Computed values

Q: What does ωB97X-D3(BJ) give for gaseous C2H5Cl (name: chloroethane)?
A: The r_min(C–H bond) is 1.089 angstrom, the longest C–H bond distance is 1.094 angstrom, the separation between the carbon atoms is 1.515 angstrom and the bond length r(C-Cl) is 1.789 angstrom.

Q: What does ωB97X-D3(BJ) give for gaseous CH2C≡CH⁻ (singlet, anion of: propargyl radical)?
A: The r_min(C–H bond) is 1.087 angstrom, the longest C–H bond distance is 1.092 angstrom, the shortest carbon–carbon bond length is 1.276 angstrom and the longest C–C bond is 1.351 angstrom.

Q: What does ωB97X-D3(BJ) give for gaseous CH2=C=O⁻ (doublet, anion of: ketene) (remark: the ion is at best metastable)?
A: The r_min(C–H bond) is 1.083 angstrom, the longest C–H bond distance is 1.097 angstrom, the separation between the carbon atoms is 1.366 angstrom and the bond length r(C-O) is 1.232 angstrom.

Q: What does ωB97X-D3(BJ) give for gaseous Si2H5(NiPr2) (name: (diisopropylamino)disilane)?
A: The r_min(C–H bond) is 1.100 angstrom, the longest C–H bond distance is 1.106 angstrom, the carbon-carbon bond distance is 1.533 angstrom, the bond length r(C-N) is 1.468 angstrom, the bond length r(Si-N) is 1.719 angstrom and the r_min(Si–H bond) is 1.487 angstrom.